Calculated properties

[GGA-PBEsol] Sc3GeN [P4/mbm]: density of states within about 0.2 eV of the Fermi level = 0.729 states/eV per atom